We ran PET-OMAD-S (machine-learned potential) on w-BN (-1.6% isotropic strain within the (11-20) plane) and found that its energy relative to the unstrained cell is 9.555 meV/atom and its mean in-plane stress, positive in tension is -16.73 GPa.